{"formula": "Pb2Ca2SbBiSe", "sg": "I4mm", "xc": "DFT (PBEsol)", "E_f [eV/atom]": -0.6}